{"formula": "Langmuir–Hinshelwood step cyclo[CCH(O)CH2CH2CCHCHCH](a) + O(a) → cyclo[C(O)CCHCHCHCCH2CH2](a) + OH(a) over Rh(211)", "xc": "r2SCAN+rVV10//rev-vdW-DF2", "remark": "the same calculation in rev-vdW-DF2 missed its lab check; the slab's lower magnetic state isn't used", "activation energy relative to the separately adsorbed reactants [eV]": 1.19}
{"formula": "the reaction Ir(CH2CHCH2)(CO)3* + H* → Ir(CO)3* + CH3CHCH2* on Si-terminated IrSi(011) (axes b < a < c)", "xc": "RPBE//rev-vdW-DF2", "remark": "a much lower path may exist; DFT didn't follow the whole path", "activation energy relative to the separately adsorbed reactants [eV]": 1.61}
{"formula": "Al(C2H5)2* + RuCl4* → Al(C2H5)2Cl* + RuCl3* on RuAl(100) (Al termination)", "xc": "rev-vdW-DF2", "remark": "this method missed its lab check", "activation energy relative to the separately adsorbed reactants [eV]": 0.13}
{"formula": "Mo(OH)* + H* → Mo* + H2O* on tetragonal MoSi2 (112), Si-terminated surface", "xc": "optB88-vdW//rev-vdW-DF2", "remark": "the same calculation in rev-vdW-DF2 missed its lab check; the saddle is only one stage's, and another may be higher; DFT didn't follow the whole path", "activation energy relative to the separately adsorbed reactants [eV]": 1.78}
{"formula": "the reaction Al(CH3CH(CH2)CH3)2* + TaI5* → Al(CH3CH(CH2)CH3)2I* + TaI4* on Al-terminated Al3Ta(110)", "xc": "r2SCAN+rVV10//rev-vdW-DF2", "remark": "the same calculation in rev-vdW-DF2 missed its lab check; close to its periodic image, so may depend on the cell's size; a lower minimum lies just before the saddle; the top lies below the separated reactants or products", "activation energy relative to the separately adsorbed reactants [eV]": -0.17}
{"formula": "reaction Ru(CH3)Cl(CO)3* + H* → RuCl(CO)3* + CH4* on the Ru(0001) surface", "xc": "r2SCAN+rVV10//rev-vdW-DF2", "remark": "the same calculation in rev-vdW-DF2 missed its lab check; a much lower path may exist", "activation energy relative to the separately adsorbed reactants [eV]": 1.34}
{"formula": "reaction Cu(dmap)* + O* → Cu(CH3N(CH3)CH2C(CH3)O)* + OH* on Cu(111)", "case": "dmap: 1-dimethylamino-2-propoxide", "xc": "rev-vdW-DF2", "remark": "this method missed its lab check", "activation energy relative to the separately adsorbed reactants [eV]": 1.02}
{"formula": "reaction Co(tmeda)Cl2* + SiCl3* → Co(tmeda)Cl* + SiCl4* on Si-terminated CoSi2(111)", "case": "tmeda: tetramethylethylenediamine", "xc": "RPBE//rev-vdW-DF2", "remark": "close to its periodic image, so may depend on the cell's size; further bonds break past the saddle", "activation energy relative to the separately adsorbed reactants [eV]": 0.72}
{"formula": "reaction Hf(N(CH3)2)2(NH)* + H* → Hf(N(CH3)2)(NH)* + HN(CH3)2* on Hf/N-terminated HfN(100)", "xc": "r2SCAN+rVV10//rev-vdW-DF2", "remark": "the same calculation in rev-vdW-DF2 missed its lab check; the program warned about an electronic state; the saddle is only one stage's, and another may be higher; DFT didn't follow the whole path", "activation energy relative to the separately adsorbed reactants [eV]": 2.93}
{"formula": "reaction RhCl(PF3)2* + Si* → Rh(PF3)2* + SiCl* on Si-terminated MnP-type RhSi(011) (axes b < a < c)", "xc": "RPBE//rev-vdW-DF2", "remark": "a lower minimum lies just before the saddle", "activation energy relative to the separately adsorbed reactants [eV]": 0.47}
{"formula": "reaction CH3* + O* → CH2* + OH* on the Co(0001) surface", "xc": "optB88-vdW//rev-vdW-DF2", "remark": "the same calculation in rev-vdW-DF2 missed its lab check", "activation energy relative to the separately adsorbed reactants [eV]": 1.34}
{"formula": "the reaction Al(C2H5)3* + CoCl2* → Al(C2H5)3Cl* + CoCl* on Al/Co-terminated CoAl(110)", "xc": "RPBE//rev-vdW-DF2", "remark": "only an estimate, as no saddle converged; the top lies below the separated reactants or products", "activation energy relative to the separately adsorbed reactants [eV]": -0.12}
{"formula": "the reaction Si2H6* + I* → SiH3SiH2* + HI* on Si-terminated NbSi2(10-12)", "xc": "rev-vdW-DF2", "remark": "this method missed its lab check; only an estimate, as no saddle converged", "activation energy relative to the separately adsorbed reactants [eV]": 1.33}
{"formula": "Ti(CH3)Cl2* + AlH3Cl* → TiH(CH3)Cl2* + AlH2Cl* on Al3Ti(110) (Al termination)", "xc": "RPBE//rev-vdW-DF2", "activation energy relative to the separately adsorbed reactants [eV]": 0.33}
{"formula": "reaction Al(CH3CH(CH2)CH3)* + H* → Al* + CH3CH(CH3)CH3* on Al-terminated θ-CuAl2(001)", "xc": "RPBE//rev-vdW-DF2", "remark": "a lower minimum lies just before the saddle", "activation energy relative to the separately adsorbed reactants [eV]": 1.34}
{"formula": "the reaction AlF* + H* → Al* + HF* on Mo(321)", "xc": "rev-vdW-DF2", "remark": "this method missed its lab check", "activation energy relative to the separately adsorbed reactants [eV]": 2.20}
{"formula": "reaction CH3CCH* + O* → CH2CCH* + OH* on the W(110) surface", "xc": "optB88-vdW//rev-vdW-DF2", "remark": "the same calculation in rev-vdW-DF2 missed its lab check", "activation energy relative to the separately adsorbed reactants [eV]": 1.78}
{"formula": "elementary step Ni(acac)2* + H* → Ni(acac)* + acacH* over Ni(111)", "case": "Hacac: acetylacetone (enol), acac: acetylacetonate", "xc": "r2SCAN+rVV10//rev-vdW-DF2", "remark": "the same calculation in rev-vdW-DF2 missed its lab check; its magnetic state may differ from rev-vdW-DF2's; close to its periodic image, so may depend on the cell's size; the saddle is only one stage's, and another may be higher; DFT didn't follow the whole path", "activation energy relative to the separately adsorbed reactants [eV]": 1.28}
{"formula": "WCl* + H* → W* + HCl* on tetragonal WSi2 (112), Si-terminated surface", "xc": "RPBE//rev-vdW-DF2", "remark": "only an estimate, as no saddle converged; the top lies below the separated reactants or products", "activation energy relative to the separately adsorbed reactants [eV]": 2.80}
{"formula": "the reaction TaNI4* + H* → TaNI3* + HI* on N-terminated ε-TaN(10-11)", "xc": "r2SCAN+rVV10//rev-vdW-DF2", "remark": "the same calculation in rev-vdW-DF2 missed its lab check; only an estimate, as no saddle converged", "activation energy relative to the separately adsorbed reactants [eV]": 2.63}
{"formula": "reaction Ir(CH2CHCHCH2)(Cp)* + O* → Ir(Cp)* + CH2CHCH(CH2)O* on Ir(111)", "xc": "optB88-vdW//rev-vdW-DF2", "remark": "the same calculation in rev-vdW-DF2 missed its lab check; the path may rise further; only an estimate, as no saddle converged", "activation energy relative to the separately adsorbed reactants [eV]": 0.82}
{"formula": "step NH2* + O* → NH* + OH* on the Ni-terminated δ-Ni2Si(100) surface (axis setting b < a < c)", "xc": "optB88-vdW//rev-vdW-DF2", "remark": "the same calculation in rev-vdW-DF2 missed its lab check; a lower minimum lies just before the saddle", "activation energy relative to the separately adsorbed reactants [eV]": 0.84}
{"formula": "the reaction MoF6* + SiH3* → MoF5* + SiH3F* on Si-terminated Mo3Si(110)", "xc": "optB88-vdW//rev-vdW-DF2", "remark": "the same calculation in rev-vdW-DF2 missed its lab check; DFT didn't follow the whole path; further bonds break past the saddle", "activation energy relative to the separately adsorbed reactants [eV]": 0.54}
{"formula": "reaction SiCl* + H* → HCl* + Si* on Si-terminated ZrSi2(021) (axes c < a < b)", "xc": "optB88-vdW//rev-vdW-DF2", "remark": "the same calculation in rev-vdW-DF2 missed its lab check", "activation energy relative to the separately adsorbed reactants [eV]": 1.92}
{"formula": "surface step Al(C2H5)3F* + IrF5* → Al(C2H5)2F* + Ir(C2H5)F5* on the Al/Ir-terminated (110) face of IrAl", "xc": "RPBE//rev-vdW-DF2", "remark": "a bond is so stretched that an adsorbate may be little more than its pieces; a lower path, on which other bonds change too, may exist; a lower minimum lies just before the saddle; only an estimate, as no saddle converged; further bonds break past the saddle", "activation energy relative to the separately adsorbed reactants [eV]": 2.48}
{"formula": "reaction TiI4* + Si* → TiI3* + SiI* on Si-terminated TiSi(210) (axes b < c < a)", "xc": "optB88-vdW//rev-vdW-DF2", "remark": "the same calculation in rev-vdW-DF2 missed its lab check", "activation energy relative to the separately adsorbed reactants [eV]": 0.22}
{"formula": "β-Mo2N(001) surface reaction MoO(NH2)Cl4(ad) + H(ad) → MoO(NH2)Cl3(ad) + HCl(ad) (Mo/N termination)", "xc": "rev-vdW-DF2", "remark": "this method missed its lab check; a much lower path may exist; only an estimate, as no saddle converged", "activation energy relative to the separately adsorbed reactants [eV]": 1.24}
{"formula": "reaction Ta((CH3)3CN)(N(CH3)2)3* + H* → Ta((CH3)3CN)(N(CH3)2)2* + HN(CH3)2* on Si-terminated TaSi2(10-12)", "xc": "rev-vdW-DF2", "remark": "this method missed its lab check; the saddle is only one stage's, and another may be higher; DFT didn't follow the whole path", "activation energy relative to the separately adsorbed reactants [eV]": 1.28}
{"formula": "Al(CH3)2Cl2* + Ti(CH3)Cl2* ⟶ Ti(CH3)2Cl2* + Al(CH3)Cl2* step at the Al-terminated γ-TiAl (110) slab", "xc": "optB88-vdW//rev-vdW-DF2", "remark": "the same calculation in rev-vdW-DF2 missed its lab check; only an estimate, as no saddle converged", "activation energy relative to the separately adsorbed reactants [eV]": 0.79}
{"formula": "the reaction SiH4* + Cl* → SiH3* + HCl* on Co/Si-terminated CoSi(100) precovered with 8.5 Cl per nm²", "case": "1.17 nm² cell", "xc": "r2SCAN+rVV10//rev-vdW-DF2", "remark": "the same calculation in rev-vdW-DF2 missed its lab check on clean surfaces' barriers; the surface itself rearranges; the layer rearranges into a higher form than its reference, and a lower one may exist; the barrier may be too high, as the path starts above the reactants' lowest state; the slab's lower magnetic state isn't used", "activation energy relative to the separately adsorbed reactants [eV]": 1.87}
{"formula": "surface reaction TiI4(ads) + SiI3(ads) → TiI3(ads) + SiI4(ads) on Si-terminated C54 TiSi2(111)", "xc": "RPBE//rev-vdW-DF2", "remark": "close to its periodic image, so may depend on the cell's size", "activation energy relative to the separately adsorbed reactants [eV]": 0.88}
{"formula": "surface reaction Ti(NH)F(ads) + H(ads) → Ti(NH)(ads) + HF(ads) on N/Ti-terminated TiN(100)", "xc": "r2SCAN+rVV10//rev-vdW-DF2", "remark": "the same calculation in rev-vdW-DF2 missed its lab check; freeing the products takes more than this barrier; a reactant or product has no intact minimum", "activation energy relative to the separately adsorbed reactants [eV]": 2.65}